First-principles data

triclinic Ta4VMoC4 (P-1) | r2SCAN+SOC | density of states within about 0.4 eV of the Fermi level: 0.539 states/eV per atom
Ru2Ni (Cmcm), (001) surface, 10.5 Å film | HSE (remark: doubtful: it includes the strain energy of another functional's geometry) | surface energy: 2.5 J/m²
W2C3 (Imm2) | r²SCAN | volume: 11 Å³ per atom
Li2HfBr6 (P-31m), neutral Li vacancy, 27-atom cell, from the pure elements | r2SCAN+D3(BJ) (remark: doubtful: it includes the strain energy of another functional's geometry) | formation energy: 4.5 eV
monoclinic Ti4Co2Al5 (P2/m) | MS-PBEl | volume: 15 Å³ per atom
orthorhombic RbAgO2 (Cmcm), (100)-oriented surface, 9.3 Å film | HSE | ionization potential: 4.8 eV
tetragonal ordered MgS0.5Te0.5 (I-42d), (110)-oriented surface, 4.3 Å film | MS1 | ionization potential: 6.3 eV
trigonal Cs3ClBr2 (P-3m1), (10-10)-oriented surface, 8.7 Å film | HSE | ionization potential: 5.7 eV
trigonal CoPdNi (P3m1), substitutional gold impurity at the palladium site (site 1 of 4), 25% Au | GGA-PBEsol | density of states within about 0.4 eV of the Fermi level: 1.193 states/eV per atom | spin polarisation near the Fermi level: -60.80 % | largest spin moment on one atom: 1.830 μB
Hf2ZrS4Se2, neutral zirconium monovacancy in a sheet, 36-atom cell | r²SCAN (remark: doubtful: the moment doesn't fit the electron count, so bands are partly filled on this k-mesh) | net spin moment of the cell: 1 μB | largest spin moment on one atom: 0.239 μB
tetragonal Mg5Hf3 (P4/mmm) | PET-OMat-S (machine-learned potential) | lowest optical phonon at the zone centre (negative if imaginary): 59.86 cm⁻¹
Pb7SnSe8 (P-1), neutral Se vacancy (site 2 of 4), 32-atom cell, from the pure elements | GGA-PBEsol (remark: doubtful) | formation energy: 2.0 eV
CaZn2Ga3 (P6/mmm), In substituting for Zn, 1 in 12 | DFT-LDA | density of states within about 0.4 eV of the Fermi level: 0.363 states/eV per atom
Ba3CaSn2O9 (P-3m1), neutral Ba vacancy (site 2 of 2), 30-atom cell | r2SCAN+D3(BJ) | density of states within about 0.4 eV of the Fermi level: 0.968 states/eV per atom
monoclinic Ca3Pd2As4 (C2/m), neutral arsenic monovacancy (next to 2 As and 1 Pd), 36-atom cell | GGA-PBEsol | density of states within about 0.4 eV of the Fermi level: 0.350 states/eV per atom
Mg2Au2Ag (P4/mbm) | r2SCAN+SOC | density of states within about 0.2 eV of the Fermi level: 0.308 states/eV per atom